Simulation summary

compound, system, method, remark, result
zinc oxide (ZnO), "H(i), +1 charge state, excluding phonon scattering by free carriers, isotropic average", PBEsol (partly with r2SCAN force constants) + T-matrix and Boltzmann transport, "the same calculation in r2SCAN missed its lab check on dopants that give free carriers; the defect's scattering is probably a little low; rough, as an atom is too loosely held to be harmonic", defect concentration at which κ_latt(300 K) is 10% below its defect-free value 8.2e+18 cm^-3; defect concentration at which κ_latt(300 K) is 50% below its defect-free value 1.8e+20 cm^-3
CH3F on Rh(211), -, detailed balance with unit sticking on optB88-vdW//rev-vdW-DF2, the same calculation in rev-vdW-DF2 missed its lab check on binding energies, log10 of the desorption rate constant in s⁻¹ at 200 °C 10.6; log10 of the desorption rate constant in s⁻¹ at 300 °C 11.1; log10 of the desorption rate constant in s⁻¹ at 400 °C 11.5